Simulation summary

FeCo4 (I4/mmm), (110) surface, 3.5 Å film | PBE | net magnetization: 2.03 μ_B/atom
Cs$_2$CdCl$_3$F (I4mm, no. 107) | PBE0@PBE | calculated energy band gap: 5.32 eV
ordered Cd$_{0.5}$Hg$_{0.5}$Se (11$\bar{2}$0) surface (P3m1, no. 156), 6.5 Å film | revPBE | electron affinity: 3.86 eV
CuZn$_2$As$_2$O$_8$ (0 0 1) surface (P$\bar{1}$, no. 2), 12.6 Å film | PBEsol | net magnetization: 0.08 μ_B/atom
Rb$_3$CuO$_2$ (P2$_1$/c, no. 14), neutral H interstitial, 24-atom cell | PBEsol (remark: doubtful: the moment doesn't fit the electron count, so bands are partly filled on this k-mesh) | cell spin magnetic moment: 0.833 μ_B | maximum atom-resolved spin moment: 0.037 μ_B
Mg$_2$ZnO$_3$ (0 0 1) surface (Immm, no. 71), 18.1 Å film | PBE+D3(BJ) (remark: doubtful: it includes the strain energy of another functional's geometry) | specific surface energy: 2.48 J m-2
YSc$_2$InN$_4$ (1 0 0) surface (I$\bar{4}$m2, no. 119), 11.5 Å film | RPBE | ionization potential: 3.29 eV
WC-type tantalum mononitride (11$\bar{2}$0) surface, 10.2 Å film | r2SCAN | workfunction: 4.58 eV [expt.: TaN (phase not stated): work function = 4.3 eV (film, approximate, gate metal)]
Sr2ZrTiO6 (I4/m) | AM05 | calculated widest gap in the density of states around E$_F$: 2.703 eV | calculated E$_{gap}$ (HOMO-LUMO): 2.703 eV
TiSn$_3$S$_8$ (R$\bar{3}$m, no. 166), neutral Sn vacancy defect, 24-atom cell, from the pure elements | PBE | energy of formation: 1.63 eV
Si$_3$As$_4$ (P$\bar{4}$3m, no. 215), neutral H interstitial, 28-atom cell, Si-rich | PBE+D3(BJ) (remark: doubtful: it includes the strain energy of another functional's geometry) | energy of formation: 1.30 eV
FeOCl-type titanium nitride bromide, isolated sheet, 1 layer | LDA | electron affinity: 5.95 eV